crystal; symmetry; case; theory; remark; result
initially clean Si(111)-(2×2) adatom–rest-atom surface after adsorption of 11.7 H atoms per nm²; -; removal of one surface atom as SiH2(g), 1.53 nm² supercell; HSE06//r2SCAN+rVV10; "not checked against measurements; a rebuilt layer, which a real surface needn't reach; an upper bound"; removal energy at the easiest site found, with any ligands taken from the surface 2.73 eV
GaAs; F-43m; interstitial sodium at an intrinsic stacking fault on the (111) plane, net charge +1 e; PBEsol on rescaled r2SCAN geometries (VASP); "not checked against measurements; uncertain by about 0.005 eV from the potential step across the fault"; minimum segregation energy over sites in the planar fault, for the side of the polar fault on which the defect has the lower energy, negative if bound to the fault -0.427 eV
(10-10) surface of β-Si3N4 bearing 4.5 NH2 and 4.5 NH per nm²; -; recoil ejection of H from the surface, T = 0 K, cell area A = 1.32 nm², E_recoil = 5.526 eV, outward and ⊥ surface, outermost H bound to 1 surface N, single trajectory; r2SCAN molecular dynamics; -; "force pulling the H atom back toward the surface at 1.73 fs 4.82 eV/Å; force pulling the H atom back toward the surface at 4 fs 4.47 eV/Å; force pulling the H atom back toward the surface at 8.28 fs 0.83 eV/Å; force pulling the H atom back toward the surface at 15.24 fs -0.04 eV/Å; force pulling the H atom back toward the surface at 22.51 fs 0.00 eV/Å; force pulling the H atom back toward the surface at 29.81 fs 0.01 eV/Å"
gas-phase reaction SnH3(NHMe) → SnH3 + NHMe; -; -; a collision-limit estimate on r2SCAN-D4//PBE0-D3(BJ); not checked against measurements; "log10(k∞,max/s⁻¹) at 200 °C -9.5; log10(k∞,max/s⁻¹) at 300 °C -4.7; log10(k∞,max/s⁻¹) at 400 °C -1.4"
m-HfO2(010) between two W(110) contacts (5.6 extra O/nm²); -; "O atom (bonded to 1 Hf at 2.01 Å and 2 W at 2.02 to 2.09 Å; 2.6 Å from the defect's centre; 1.6 Å into the monoclinic HfO2(010) from the electrode's outer plane) at interstitial N (1.7 Å into the monoclinic HfO2(010) from the electrode's outer plane) in a stack"; r2SCAN ΔSCF; "atoms' shifts narrowly missed their lab check; one small model of the interface; atoms move off their sites; the oxide's binding energies are probably too high"; O 1s core-level binding energy referenced to EF and calibrated against one experimental peak 530.21 eV
the gas-phase ion-pair formation e⁻ + SiMe(NH2)3 → Si(NH2)3⁺ + CH3⁻ + e⁻; -; -; B2GP-PLYP-D3(BJ)//ωB97X-D3(BJ); not checked against measurements; 0 K thermochemical limit for the reaction 9.28 eV
Σ9 (111)/(-1-15)[1-10] asymmetric tilt grain boundary in fluorite NiSi2; -; -; PBEsol + Landauer transport; "the same calculation in r2SCAN missed its lab check on pure metals' clean boundaries; a lower structure may exist"; "specific resistance 4.84 fΩ m²; mean electron reflection probability for incidence from the (111) grain 75.1 %; mean electron reflection probability for incidence from the (-1-15) grain 72.8 %; Landauer conductance per unit area 0.1528 ×10¹⁵ S/m²"
Rh(C2H4)2Cp adsorbed on Rh(111) precovered with 1.3 (Cp) per nm²; -; supercell area of 1.57 nm²; rev-vdW-DF2; this method missed its lab check on clean surfaces; "formation energy (against Rh(C2H4)2Cp(g)) -1.09 eV; ΔE_ads relative to the clean surface (positive = weaker adsorption) 0.32 eV"
C-type Sc2O3; -; substitutional Mg impurity at the Sc site, charge -1, on the Sc site with 6 O at 2.12 Å, atom: Sc with 6 O at 2.08 to 2.17 Å, 3.2 Å from the defect; PBEsol ΔSCF on r2SCAN geometries; such values missed their lab check, which had only other elements; "Sc 2p core-level shift relative to the same site in the perfect crystal -0.31 eV; Sc 2p core-level shift with respect to the site-averaged pristine bulk value -0.33 eV"
NH3 adsorbed on α-quartz SiO2(10-10) with 7.6 vicinal silanols per nm²; -; non-dissociative adsorption, θ = 0.76 nm⁻²; CCSD(T)-corrected RPA+rSE//r2SCAN+rVV10; this method missed its lab check; adsorption energy E_ads (negative = exothermic) -0.66 eV
Cu2O(100) with 5.6 bridging OH per nm² (a model of copper's native oxide); -; reaction O-H* + MoCl5 → O-MoCl4* + HCl, 1.43 nm² cell; r2SCAN+rVV10; -; bond distance of the new Mo-O bond in the final state 1.85 Å
GeSi3; P-4m2; Cr on Si's site, an ordered alloy, on the 2g site with 2 Si + 2 Ge neighbours at a mean 2.38 Å, with the pure elements as reservoirs; hybrid DFT (HSE06); "a hybrid suits this metal reservoir poorly; not checked against measurements"; "defect formation energy with EF halfway between the VBM and CBM 2.29 eV; lowest-formation-energy charge state at midgap 0.00 e; defect formation energy at the valence band maximum (q = 0) 2.29 eV; defect formation energy at the valence band maximum (q = -1) 3.03 eV"
Σ3 (111)[1-10] symmetric tilt grain boundary in bcc Mo; -; -; DFT (r2SCAN); this method missed its lab check; "GBE 2.026 J m⁻²; excess volume per area, ΔV/A 0.26 Å"
CH3CH2C* → CH3CHC* + H* on the Al-terminated θ-CuAl2(001) surface; -; -; optB88-vdW//rev-vdW-DF2; not checked against measurements; reaction energy for separately adsorbed reactants and products 0.60 eV
the gas-phase dissociative electron attachment e⁻ + SnCl3(OH) → SnCl2(OH)⁻ + Cl; -; -; B2GP-PLYP-D3(BJ)//ωB97X-D3(BJ); not checked against measurements; 0 K thermochemical limit for the reaction -0.31 eV
the gas-phase dissociative ionization e⁻ + BiCl3 → BiCl2 + Cl⁺ + 2 e⁻; -; -; PBE0-D3(BJ)//ωB97X-D3(BJ); not checked against measurements; 0 K thermochemical limit for the reaction 16.07 eV